Calculated properties

Within transition-state theory on optB88-vdW//r2SCAN+rVV10, the reaction RuCpEt(CO)2 → Ru(C5H5)Et(CO)* + CO* (RuCpEt(CO)2 = dicarbonyl(cyclopentadienyl)(ethyl)ruthenium) at a full inhibitor layer of aniline (bound by aniline → C6H6N* + ½ H2; 5.4 per nm²) on bare Cu(111) surface (lateral cell area 1.48 nm², under 10 Pa of gas) (remark: not checked against measurements; a structure isn't fully relaxed; a surface atom is drawn up, over an unknown barrier; from a constrained structure, not a true saddle; its electronic state is in doubt; with estimated vibrations) is found to have a Arrhenius activation energy of the reaction from the adsorbed state (250 °C) of 2.67 eV, a log10 of the rate constant of the reaction from the adsorbed state in s⁻¹ (250 °C) of -13.5 and a log10 of the reaction probability per collision (250 °C) of -26.4.
Within r2SCAN+rVV10, MoOCl4 adsorbed on hydroxylated wz-ZnO(0001) slab with a bridging OH surface density of 5.6 nm⁻² (cell footprint 1.08 nm²) (remark: a lower, reacted state exists; includes a rearrangement of the surface; the polar slab has an unscreened field) is found to have a shortest distance from the molecule's Mo to the surface's O of 1.76 Å, a shortest distance from the molecule's Cl to the surface's Zn of 2.28 Å, a shortest distance from the molecule's O to the surface's Zn of 2.06 Å, an elongation of the molecule's most stretched Mo-Cl bond on adsorption of 16 % and a net Bader charge of the adsorbed molecule of -0.62 e.
Bis(ethylcyclopentadienyl)ruthenium adsorbed on a full inhibitor layer of pentanenitrile (bound by BuCN → C5H8N* + ½ H2; 2.8 per nm²) on clean TiN (100) facet (cell footprint 1.78 nm²) was studied in transition-state theory on optB88-vdW//r2SCAN+rVV10 (remark: not checked against measurements; with estimated vibrations), where its Arrhenius activation energy of molecular desorption (250 °C) equals 0.98 eV, its log10 of the rate constant of molecular desorption in s⁻¹ (150 °C) equals 6.5, its log10 of the rate constant of molecular desorption in s⁻¹ (250 °C) equals 8.8 and its log10 of the rate constant of molecular desorption in s⁻¹ (350 °C) equals 10.3.
Within transition-state theory on ωB97M-V//r2SCAN+rVV10, HfI4 adsorbed on a full inhibitor layer of (dimethylamino)trimethylsilane (bound by SiMe3(NMe2) + H* → SiC3H9* + C2H7N; 2.5 per nm²) on a-HfO₂ with a surface OH coverage of 6.7 per nm² (lateral cell area 1.19 nm², under 10 Pa of gas) (remark: not checked against measurements; one patch of a glass that a learned potential made; with estimated vibrations) is found to have a log10 of the equilibrium fractional coverage by the intact molecule, ignoring reactions (250 °C) of -0.4.
Within transition-state theory on r2SCAN+rVV10, the reaction Ru(acac)2(CO)2 → Ru(acac)2(CO)* + CO (Ru(acac)2(CO)2 = bis(acetylacetonato)dicarbonylruthenium) at a full inhibitor layer of acetic acid (bound by AcOH + OH* → C2H3O2* + H2O; 0.7 per nm²) on methylated amorphous SiO2 (a model of SiOCH), with 2.8 Si-CH3 and 1.4 OH per nm² (1.45 nm² cell, gas at 10 Pa) (remark: not checked against measurements; crowded by its periodic images; one patch of a glass that a learned potential made; the slab may have a lower form; with estimated vibrations) is found to have a log10 of the prefactor of the reaction from the adsorbed state in s⁻¹ (250 °C) of 11.7 and a log10 of the rate constant of the reaction from the adsorbed state in s⁻¹ (250 °C) of -9.5.
Within r2SCAN+rVV10, the reaction Mo(CO)6 → MoC6O6(NH2)* (in which the surface's Si-N bond parts, with what it took from the surface in brackets) on Si(100)-(2×1) with one Si–NH₂ and one Si–H per dimer and all Si–NH₂ sites along the same edge of the row (cell footprint 1.18 nm²) is found to have a O-Si distance at the transition state (a bond that the reaction forms) of 1.92 Å, a C-N distance at the transition state (a bond that the reaction forms) of 1.46 Å, a Si-N distance at the transition state (a bond that the reaction breaks) of 2.06 Å and a lower bound on the transition state's imaginary frequency of 33 cm-1.
Within r2SCAN+rVV10, MoOF4 adsorbed on a full inhibitor layer of bis(dimethylamino)dimethylsilane (bound by SiMe2(NMe2)2 + H* → SiC4H12N* + C2H7N; 1.8 per nm²), less one molecule per cell, on a-Al₂O₃ with a surface OH coverage of 7.2 per nm² (cell footprint 1.11 nm²) (remark: not checked against measurements; includes a rearrangement of the surface; one patch of a glass that a learned potential made; the slab has a lower form) is found to have a molecular adsorption energy (negative if bound) of -1.57 eV.
Within transition-state theory on optB88-vdW//r2SCAN+rVV10, the reaction Ir(acac)3 → Ir(acac)2* + acac* (Ir(acac)3 = tris(acetylacetonato)iridium) on bare Ru(0001) surface (lateral cell area 1.57 nm², under 10 Pa of gas) (remark: r2SCAN+rVV10 missed its lab check on sticking probabilities; crowded by its periodic images; the adsorbed molecule has a nearly broken bond; the product can fall back, so it assumes a further step that takes 1 s; with estimated vibrations) is found to have a log10 of the net rate per site in s⁻¹, ignoring competing reactions (150 °C) of -1.4, a log10 of the net rate per site in s⁻¹, ignoring competing reactions (250 °C) of 0.6, a log10 of the net rate per site in s⁻¹, ignoring competing reactions (350 °C) of 0.6 and a log10 of the net rate per site in s⁻¹, ignoring competing reactions (450 °C) of 0.5.
The reaction Cl* + HfCp(NMe2)3 → NMe2* + Hf(C5H5)Cl(NMe2)2 (HfCp(NMe2)3 = (cyclopentadienyl)tris(dimethylamido)hafnium) on β-Si3N4(0001) with 6.0 Cl and 6.0 NH per nm² (1.50 nm² cell) was studied in ωB97M-V//r2SCAN+rVV10 (remark: not checked against measurements), where its reaction energy (from the separated reactants to the adsorbed products) equals -1.46 eV, its reaction energy (from the separated reactants to the separated products) equals -0.92 eV and its desorption energy of the gaseous product equals 0.54 eV.
Within r2SCAN+rVV10, the reaction [C2H5O]* + MoF6 → F* + [C2H5O]MoF5 at a full inhibitor layer of ethanol (bound by EtOH → C2H5O* + ½ H2; 6.7 per nm²) on bare W(110) surface (cell footprint 1.48 nm²) (remark: not checked against measurements) is found to have a reaction energy (from the separated reactants to the adsorbed products) of -1.84 eV and a reaction energy (from the separated reactants to the separated products) of -0.27 eV.
The reaction O-H* + HfCp(NMe2)3 → O-Hf(C5H5)(NMe2)2* + HNMe2 (HfCp(NMe2)3 = (cyclopentadienyl)tris(dimethylamido)hafnium) on hydroxyl-covered hexagonal La₂O₃(0001) (OH coverage 10.0 nm⁻²) (cell footprint 1.20 nm²) was studied in r2SCAN+rVV10 (remark: the slab has a lower form; the surface has many forms, and lower ones may exist), where its length of the new Hf-O bond in the product equals 1.91 Å.
An inhibitor layer of ethanol (bound by EtOH + OH* → C2H5O* + H2O) on wurtzite CoO(0001) with 5.7 bridging OH per nm² (a model of native cobalt oxide) (cell footprint 1.40 nm²) was studied in optB88-vdW//r2SCAN+rVV10 (remark: r2SCAN+rVV10 missed its lab check on layers' densities and losses; this method nearly closes the oxide's gap), where its reaction energy per added molecule (from 0 to 0.7 per nm²) equals -0.17 eV.
RuO4 adsorbed on bare Rh(111) surface (cell footprint 0.99 nm²) was studied in r2SCAN+rVV10 (remark: a bond of the adsorbed molecule is much longer than in the gas; r2SCAN+rVV10's magnetism here may be an artefact), where its change in the cell's dipole moment on adsorption (positive if its positive end points outward) equals -0.24 e Å, its change in work function on adsorption equals 0.44 eV, its zero-point correction to the adsorption energy equals -0.03 eV and its harmonic entropy of adsorption (250 °C, 1 bar) equals -173 J/(mol K).
Within r2SCAN+rVV10, the reaction Mo(NMe2)3* + H2 → MoH(NMe2)2* + HNMe2 on amorphous MoO3 with 4.1 OH per nm² (a model of molybdenum's native oxide), carrying the product of O-H* + Mo(NMe2)4 → O-Mo(NMe2)3* + HNMe2 (cell footprint 1.46 nm²) (remark: not checked against measurements; one patch of a glass that a learned potential made; the precursor's own reaction is doubtful) is found to have a reaction energy (from the separated reactants to the adsorbed products) of -0.04 eV.
Within transition-state theory on r2SCAN+rVV10, the reaction C5H9O* + H2 → C5H10O + H* at a full inhibitor layer of pivalic acid (bound by tBuCOOH → C5H9O* + O* + ½ H2; 2.6 per nm²) on bare Mo(110) (1.54 nm² cell, gas at 10 Pa) (remark: this method missed its lab check on layers' densities and losses) is found to have a Arrhenius activation energy of desorption of the gaseous product (250 °C) of 2.40 eV, a log10 of the prefactor of desorption of the gaseous product in s⁻¹ (250 °C) of 19.1 and a log10 of the rate constant of desorption of the gaseous product in s⁻¹ (250 °C) of -4.0.
Within r2SCAN+rVV10, MoO2Cl2 adsorbed on a full inhibitor layer of aniline (bound by aniline → C6H6N* + ½ H2; 3.4 per nm²), less one molecule per cell, on bare WC(0001), ending in W (0.88 nm² cell) (remark: the layer has a lower form) is found to have a shortest distance from the molecule's Cl to the surface's W of 2.54 Å, a shortest distance from the molecule's O to the surface's W of 2.08 Å, a height of the precursor's Mo above the undisturbed layer's top heavy atom of -1.3 Å and a net Bader charge of the adsorbed molecule of -1.61 e.
The reaction Ru(C5H5)* + H2 → RuH* + CpH on a-TiO₂ with 4.1 OH nm⁻², bearing O-Ru(C₅H₅)* from O-H* + RuCp2 → O-Ru(C₅H₅)* + CpH (cell footprint 1.46 nm²) was studied in r2SCAN+rVV10 (remark: one patch of a glass that a learned potential made; the reference surface relaxed to a lower form), where its Bader charge of the reacting Ru atom at the transition state equals 0.90 e.